Compound, Space group, Case, Functional, Remark, Result
La4P3Sb, "Cmmm, No. 65", -, r²SCAN, -, θD^el 299.9 K
HfPd2Sn, Fm-3m, on the lattice of LiPd2Sn, HSE, -, "near-Fermi-level density of states (DOS, window half-width ≈ 0.2 eV) 0.269 states/eV per atom; average band velocity magnitude at EF 6.856 10⁵ m/s"
ZrSn2S5Se, P3m1, -0.8% biaxial strain in the (0001) plane, DFT-LDA, -, ΔE vs. the undeformed cell 1.433 meV per atom; mean in-plane stress (negative in compression) -1.332 GPa
Heusler NbNi2Ga, Fm-3m, -, N12, -, "near-Fermi-level density of states (DOS, window half-width ≈ 0.2 eV) 0.575 states/eV per atom; average band velocity magnitude at EF 3.250 10⁵ m/s"
ThLaSe4Cl4, "C2, No. 5", -, MACE-MPA-0 (machine-learned potential), doubtful: it includes the strain energy of another functional's geometry, formation energy per atom -1.68 eV per atom
BeZn3Te4, P-43m, +0.75% biaxial strain in the (111) plane, PBEsol+D3(BJ), -, εs 10.5
Ir2Nb2Ca, "I4/mmm, No. 139", -, MACE-MPA-0 (machine-learned potential), -, elastic modulus C44 42.33 GPa; ν (Hill average) 0.344; polycrystalline longitudinal elastic wave velocity vl 4.403 km/s; polycrystalline transverse sound velocity 2.148 km/s; θD^el 261.4 K
Ta4CO, C2/m, -, GAM, doubtful: it includes the strain energy of another functional's geometry, formation energy per atom -0.43 eV per atom
Al3ZnSc3Ge2, "P-62m, No. 189", -, PET-OMAD-S (machine-learned potential), -, lowest Γ-point phonon frequency excluding acoustic modes (imaginary reported as negative) 99.11 cm⁻¹
In2AlBSb4, Amm2, -, r²SCAN, -, formation energy per atom 0.06 eV per atom
SnPt3Sr2, "R-3m, No. 166", -, HSE, -, formation energy per atom -0.91 eV per atom
AlZnNi3Y, "P2/m, No. 10", -, MACE-MPA-0 (machine-learned potential), without LO-TO splitting, maximum zone-center phonon frequency (no LO-TO splitting) 345 cm⁻¹
CuScO2, "P-421m, No. 113", -, GAM, -, lowest Γ-point phonon frequency excluding acoustic modes (imaginary reported as negative) -95.92 cm⁻¹
WO3 (tungsten trioxide), "P21/c, No. 14", +2.4% shear strain between [001] and [010], GGA-PBEsol, without LO-TO splitting, maximum zone-center phonon frequency (no LO-TO splitting) 1059 cm⁻¹
AlZnMgBa, "F-43m, No. 216", at 1.5 GPa, HSE, -, computed band-gap energy 0.00 eV
Ru2FeTa, "P4/mmm, No. 123", -, PBEsol+SOC, -, computed band-gap energy 0.00 eV